Simulation summary

## (11$\bar{2}$0) rhombohedral CdAlSbS surface (space group R3m), 4.3 Å thick layer
PBEsol results
E$_{vac}$ − E$_{VBM}$: 5.58 eV